DFT results

According to PET-OMat-S (machine-learned potential), ReMnPt₄Ga₂ (R-3m) (at p = 1.5 GPa) has a volume per atom of 15.3 Å³/atom.